solid Ni(C14H14) (C14H14 has SMILES C(=CCc1cc[cH-]c1)Cc1cc[cH-]c1), crystalline molecular solid, P21/c symmetry, primitive-cell Z = 8 by rev-vdW-DF2 => mean Ni-C bond length 2.169 Å, shortest intermolecular C-H contact 2.64 Å, shortest intermolecular H-H contact 2.23 Å, shortest intermolecular C-C contact 3.46 Å, shortest intermolecular Ni-C contact 4.09 Å